Formula, Space group, System, Method, Remark, Result
BeCdSe2, P-4m2, -, HSE03, -, computed widest gap near the Fermi level 2.291 eV; computed gap between filled and empty levels 2.291 eV
Cd2HgS2Se, Imm2, "point defect P(Se), 1 out of 5", HSE06, doubtful: it includes the strain energy of another functional's geometry, substitution energy 2.3 eV